{"formula": "CaTa2O(P4O13)(P2O7)", "sg": "C2/m, no. 12", "case": "O self-interstitial", "xc": "r2SCAN with HSE06 band edges", "unpaired-electron count n_unp at a net charge of +1": 1, "unpaired-electron count n_unp at a net charge of 0": 0.00, "unpaired-electron count n_unp at a net charge of -2": 0.00}
{"formula": "monoclinic zirconium dioxide", "sg": "P21/c, no. 14", "case": "Ca–La defect pair (Ca_Zr–La_Zr)", "xc": "HSE06", "remark": "the host may rearrange around Ca_Zr–La_Zr(0); the host may rearrange around Ca_Zr(0)", "pair binding energy (> 0 is attractive) for Ca_Zr^{0} + La_Zr^{0} -> (Ca_Zr-La_Zr)^{0} [eV]": 0.75}
{"formula": "Sr5Ge2N6(110)", "sg": "C2/c, no. 15", "case": "N termination above Sr, GeN, Sr, N and Sr, from the bulk band edges", "xc": "HSE06", "electron affinity (EA) [eV]": 0.62}
{"formula": "SrAu3Ga4(102)", "sg": "P4/mmm, no. 123", "case": "Ga termination above AuGa", "xc": "r²SCAN", "E_surf [J/m2]": 0.82}
{"formula": "Y2MoO3(SeO3)3", "sg": "P-1", "case": "Zr on Y's site, site 2i at 0.2 0.18 0.17, in the growth that favours it most", "xc": "r2SCAN with HSE06 band edges", "remark": "further charges may be stable", "midgap formation energy [eV]": 0.40}
{"formula": "NdTe2Se", "sg": "Cmcm", "case": "(010) surface, ending in 2 Te over Nd", "xc": "r2SCAN+rVV10", "work function Φ [eV]": 4.89}
{"formula": "MgInCr4Se8(100)", "sg": "F-43m, no. 216", "case": "In termination above 2 Se", "xc": "r²SCAN", "work function Φ [eV]": 4.37}
{"formula": "Bi3(TeO6)(BO3)", "sg": "P63, no. 173", "case": "N incorporated on the O sublattice, Wyckoff 6c, x = 0.12, y = 0.58, z = 0.72", "xc": "r2SCAN with HSE06 band edges", "emission FWHM at room temperature for electron capture in charge state 0 [eV]": 0.59}
{"formula": "magnesium diselenite(010)", "sg": "Pbcn, no. 60", "case": "Mg termination above 3 O, 2 Se, 2 O, 2 O, 2 Se, 3 O, Mg and Mg", "xc": "r²SCAN", "Mg surface-atom displacement along the outward normal, referenced to the slab center [Å]": -0.28}
{"formula": "beta-germanium diselenide", "case": "Ga incorporated on the Ge sublattice, reduced coordinates (0.33, 0.69, 0.23), position 4e", "xc": "HSE06", "transition level ε(-/+) measured from the VBM [eV]": 0.57, "transition level ε(-/+) measured down from the CBM [eV]": 1.95}
{"formula": "Ag2Ga2Te3Se", "sg": "C2, no. 5", "case": "Ga-site vacancy", "xc": "r2SCAN+rVV10 with HSE06 band edges", "remark": "further charges may be stable", "unpaired-electron count n_unp at a net charge of -2": 1, "unpaired-electron count n_unp at a net charge of -3": 0.00}
{"formula": "Ba2CuF6(104)", "sg": "I4/mmm, no. 139", "case": "1.5 F (out of CuF6) termination above Ba, CuF4.5 (out of CuF6) and Ba", "xc": "r²SCAN", "E_surf [J/m2]": 0.53}
{"formula": "strontium germanate(011)", "sg": "P-1, no. 2", "case": "Sr (out of SrO2) termination above O, 2 O (out of GeO3), O, SrGe, GeO (out of GeO3), O, Sr, 2 O (out of SrO2) and Ge2O2, from the bulk band edges", "xc": "r²SCAN", "ionization potential (IP) [eV]": 5.35}
{"formula": "Fe3CoB4(100)", "sg": "Pm, no. 6", "case": "FeB termination above FeB and FeB and, on the other side, CoB termination above FeB", "xc": "r²SCAN", "average surface energy [J/m2]": 2.59, "directionally averaged mean tensile surface stress f [N/m]": 2.4}
{"formula": "AgInTeS", "sg": "I-42d, no. 122", "case": "disordered solid solution", "xc": "r2SCAN+rVV10", "⟨d_NN(Ag–Te)⟩ [Å]": 2.79, "⟨d_NN(Ag–S)⟩ [Å]": 2.55, "⟨d_NN(In–Te)⟩ [Å]": 2.78, "⟨d_NN(In–S)⟩ [Å]": 2.50}
{"formula": "calcium pyrovanadate(001)", "sg": "P-1, no. 2", "case": "O termination above O and O", "xc": "r²SCAN", "occupied surface-state level above the bulk VBM [eV]": 0.81, "isotropic part of the surface stress tensor (positive for tension) [N/m]": 0.9}
{"formula": "4H-silicon carbide", "sg": "P63mc, no. 186", "case": "As–N defect pair (As_Si–N_i)", "xc": "HSE06", "remark": "N_i can rearrange into a lower defect", "pair binding energy (> 0 is attractive) for p-type limit, E_F = E_v [eV]": -0.71, "pair binding energy (> 0 is attractive) for E_F = E_v + E_g/2 [eV]": 0.12, "pair binding energy (> 0 is attractive) for n-type limit, E_F = E_c [eV]": 0.52, "pair binding energy (> 0 is attractive) for neutral pair from neutral constituents [eV]": 1.61}
{"formula": "CsSbPo2", "sg": "P21/c, no. 14", "case": "Te incorporated on the Sb sublattice, at the allowed chemical potentials that minimize its formation energy", "xc": "r2SCAN+rVV10 with HSE06 band edges", "midgap formation energy [eV]": 0.75}
{"formula": "zirconium orthosilicate", "sg": "I41/amd, no. 141", "case": "La–N defect pair (La_Zr–N_O)", "xc": "HSE06", "remark": "La_Zr–N_O(+3) may not be converged; the host may rearrange around La_Zr–N_O(+3)", "transition level ε(+/3+) measured from the VBM [eV]": 1.32, "transition level ε(+/3+) measured down from the CBM [eV]": 5.13}
{"formula": "aluminum nitride", "case": "Ag interstitial migration, wurtzite, q=+1", "xc": "RPA+ on r2SCAN's orbitals", "remark": "this method missed its lab check", "diffusion barrier in the (0 0 1) plane [eV]": 1.02}
{"formula": "SrYF5", "sg": "C2/c, no. 15", "case": "F self-interstitial, at the allowed chemical potentials that minimize its formation energy", "xc": "r2SCAN with HSE06 band edges", "E_f(q = +1, E_F = E_VBM) [eV]": 1.07, "E_f(q = 0, E_F = E_VBM) [eV]": 2.13, "E_f(q = -1, E_F = E_VBM) [eV]": 4.23}
{"formula": "Sr2BiV3O11", "sg": "P-1, no. 2", "case": "antisite Bi on the Sr sublattice, 2i site at (0.15, 0.25, 0.48), under the growth conditions most favorable for the defect", "xc": "r2SCAN with HSE06 band edges", "E_f(q = +3, E_F = E_VBM) [eV]": -4.06}
{"formula": "ZB indium(III) phosphide", "case": "N–Sn defect pair (N_P–Sn_In)", "xc": "r²SCAN", "transition level ε(0/+) measured from the VBM [eV]": 1.00}
{"formula": "Cd3BeTe4", "sg": "I-42m", "case": "I on Te's site", "xc": "HSE06", "transition level ε(0/+) measured from the VBM [eV]": 2.05, "transition level ε(0/+) measured down from the CBM [eV]": 0.02}
{"formula": "Cu3PSe4", "sg": "Pmn21", "case": "As on Se's site, site 4b at 0.24 0.66 0.62, in the growth that favours it most", "xc": "r2SCAN with HSE06 band edges", "midgap formation energy [eV]": 0.76}
{"formula": "AgGaP2Se6", "sg": "P-31c, no. 163", "xc": "r2SCAN+rVV10 with HSE06 band edges", "p-type Fermi-level pinning energy relative to the valence band maximum [eV]": -0.10, "n-type doping limit (E_CBM − E_F) [eV]": 0.32}
{"formula": "Zr6Rh7Al16(110)", "sg": "Fm-3m, no. 225", "case": "2 Al termination above 2 Zr and, on the other side, Zr2Rh3Al8 termination above 2 Al", "xc": "r²SCAN", "average surface energy [J/m2]": 1.89, "directionally averaged mean tensile surface stress f [N/m]": 2.2}
{"formula": "zinc silicate phase III", "case": "antisite Zn on the Si sublattice, at the allowed chemical potentials that minimize its formation energy", "xc": "r2SCAN with HSE06 band edges", "remark": "further charges may be stable", "E_f(q = -1, E_F = E_VBM) [eV]": 5.96, "E_f(q = -2, E_F = E_VBM) [eV]": 9.16}
{"formula": "ordered Ga0.25Al1.75O3(01-12)", "sg": "R-3, no. 148", "case": "a half layer of O termination above 4 O and GaAl3", "xc": "r²SCAN", "O surface-atom displacement along the outward normal, referenced to the slab center [Å]": -0.01}
{"formula": "ordered Cd0.25Zn0.75Se(001)", "sg": "P-4m2, no. 115", "case": "a half layer of Zn termination above Se, Zn, Se and Zn, from the bulk band edges", "xc": "r2SCAN+rVV10", "electron affinity (EA) [eV]": 4.16}
{"formula": "MnFeSe4", "sg": "C2/m, no. 12", "xc": "r2SCAN+rVV10", "exfoliation energy normalised by in-plane area [meV Å⁻²]": 21.9, "energy of exfoliation [meV per atom]": 79, "monolayer density of states at the Fermi level [per eV per atom]": 0.09, "single-layer band overlap [eV]": 0.09}
{"formula": "TlCuSe(001)", "sg": "P4/nmm, no. 129", "case": "Tl termination above Se", "xc": "r2SCAN+rVV10", "E_surf [J/m2]": 0.23}